When ordered AlP0.8Sb0.2 (space group I-4) is calculated with GFN1-xTB (tight binding), the Voigt–Reuss–Hill shear modulus is 33.92 GPa, the aggregate Young's modulus Y (VRH) is 87.32 GPa, the elastic modulus C11 is 106.6 GPa, the elastic modulus C12 is 45.56 GPa, the elastic modulus C13 is 53.13 GPa and the elastic modulus C33 is 98.43 GPa. When LaLuAg2Cu2Zn6 (space group Imm2) (-1.6% biaxial strain parallel to (010)) is calculated with HSEsol, the atomic volume is 17 Å³/atom. We ran r2SCAN+SOC on BaLaCu2Zn2 (space group P-3m1) and found that its ΔEf is -0.2 eV per atom. We ran PET-OMat-S (machine-learned potential) on Y2IrSi (space group Amm2) (remark: without LO-TO splitting) and found that its highest optical phonon frequency at Γ is 313 1/cm.